compound & symmetry & system & method & remark & result \\
\hline
PdGeSe$_4$ & - & neutral palladium monovacancy in a sheet, 36-atom cell & r2SCAN meta-GGA & - & work function 5.95 eV \\
MnW$_3$B$_8$ & Pm & - & GGA-PBEsol & - & energy of formation -0.36 eV per atom \\
Fe5Co6Al & - & (001) film, about 12 Å thick ({110} on the underlying cubic axes), with Ni for the outermost Co & r2SCAN meta-GGA & - & net moment 1.92 μB per atom \\
PbSiGe$_6$ & I$\bar{4}$ & - & PET-OMat-S (machine-learned potential) & - & bulk modulus 52 GPa \\
AlB2-type niobium diboride & - & barium substitutional on niobium, 1 in 8 & mBEEF & - & density of states within about 0.4 eV of the Fermi level 0.331 states/eV per atom \\
niobium metal (Nb) & - & aluminum on a lattice site, 1 in 32 & rev-vdW-DF2 & doubtful: it includes the strain energy of another functional's geometry & substitution energy -0.75 eV \\
SrGe$_2$I$_6$ & - & neutral iodine monovacancy (next to 3 Ge) in a sheet, 27-atom cell & GAM & - & net spin moment of the cell 1 μB; largest spin moment on one atom 0.121 μB \\
Sc$_6$Bi$_3$SbTe$_2$ & C2 & - & GGA-PBEsol & - & volume 25.3 Å³ per atom \\
AgCa2N & Cmcm & - & MS0 & doubtful: it includes the strain energy of another functional's geometry & energy of formation -0.60 eV per atom \\
LaZr$_4$Se$_8$ & R$\bar{3}$m & titanium substitutional on zirconium (site 2 of 2), 1 in 16 & r2SCAN meta-GGA & - & lattice constant a 7.575 Å; lattice constant c 21.28 Å; mean distance from the doped site to its 6 nearest neighbours 2.638 Å; change in volume per atom -0.340 % \\
Nb3CN2 & P21 & - & r2SCAN meta-GGA & - & density of states within about 0.4 eV of the Fermi level 0.335 states/eV per atom \\
Ca$_2$PdAu$_3$In$_2$ & P3m1 & barium substitutional on calcium (14-fold site), 1 in 8 & MS-B86bl & doubtful: it includes the strain energy of another functional's geometry & substitution energy 0.79 eV \\
CuTiGe & I4/mmm & aluminum substitutional on germanium, 1 in 18 & HSE06 hybrid DFT & - & density of states within about 0.4 eV of the Fermi level 0.303 states/eV per atom \\
Ag3GaBi3S8 & R-3m & neutral O interstitial, 30-atom cell & HSE12s & - & density of states within about 0.4 eV of the Fermi level 0.239 states/eV per atom \\
ZrSSe & P3m1 & chlorine substitutional on selenium (site 5 of 5), 1 in 15 & rVV10 & - & substitution energy -0.90 eV \\
Cs$_2$Ga$_2$P$_2$O & C2/m & - & WC & - & mean electron mass 0.31 electron masses \\
(100) SrTaIr$_2$Al surface & I$\bar{4}$m2 & 8.4 Å film & mTASK & - & theoretical band gap 0.00 eV \\
zinc-blende SiGe & F-43m & Rh substituting for Si, 1 in 16 & WC & doubtful & net spin moment of the cell 0.442 μB; largest spin moment on one atom 0.148 μB \\
CdMn$_2$Br$_6$ & - & atomically thin sheet & GAM & - & electron affinity 3.92 eV \\
Mn$_3$Co & - & slab cut parallel to the (0001) plane, about 8 Å thick & GGA-PBEsol & - & density of states within about 0.2 eV of the Fermi level 1.359 states/eV per atom \\
ordered Hf$_{0.6}$Ti$_{0.4}$Se$_2$ & - & atomically thin sheet & GGA-PBEsol & - & lattice constant a 3.620 Å; lattice constant b 15.74 Å; height between the outermost atoms 3.225 Å \\
LiAuHg$_4$In$_2$S$_8$ & Pm & - & GGA-PBEsol & - & hole mass (harmonic mean over directions) 1.941 m_e; shear modulus (Hill average) 14.45 GPa; Young's modulus (Hill average) 39.10 GPa; highest zone-centre vibration of the computed cell 368.7 cm⁻¹; Poisson's ratio (Hill average) 0.353; longitudinal speed of sound in a polycrystal 3.150 km/s \\
(100) PtZn$_3$ surface & I4/mmm & 9.5 Å film & HSE06 hybrid DFT & - & work function 4.43 eV \\
(010) Pd$_5$Se$_4$ surface & P2$_1$/c & 4.6 Å film & HISS & doubtful: it includes the strain energy of another functional's geometry & surface energy 0.73 J/m² \\
(010) SrHOBr surface & C2/m & 8.5 Å film & HSE06 hybrid DFT & - & electron affinity 1.49 eV \\
TmPd2Si2 & I4/mmm & - & MACE-MPA-0 (machine-learned potential) & - & energy of formation -0.93 eV per atom \\
RbK2OsO4 & I-4m2 & (100) surface, 9.5 Å film & WC & - & work function 3.13 eV \\
Mg$_3$Pd$_4$Sb & R$\bar{3}$m & - & HSE06 hybrid DFT & - & density of states within about 0.4 eV of the Fermi level 0.223 states/eV per atom \\
niobium(IV) selenide (NbSe$_2$) & P$\bar{6}$m2 & tin substitutional on selenium (site 4 of 4), 1 in 24 & MS0 & doubtful: it includes the strain energy of another functional's geometry & substitution energy 1.77 eV \\
(110) VMn$_2$Ga surface & Fm$\bar{3}$m & 8.1 Å film & PET-OMat-S (machine-learned potential) & - & surface energy 2.00 J/m² \\
Ti4Mo & I4/m & (100) surface, 10.7 Å film & EAM (force field) & - & surface energy 1.70 J/m² \\
LaWO4 & C2/c & - & WC & - & theoretical band gap 0.00 eV \\